Calculated properties

Within PET-OMat-S (machine-learned potential), Te$_{5}$Se$_{3}$ (I4/mmm) (remark: doubtful: the cell and its end members may not have kept one structure) is found to have an enthalpy of mixing ΔH$_{mix}$ with respect to pure Cmmm tellurium and Cmmm selenium of -23.80 meV atom⁻¹.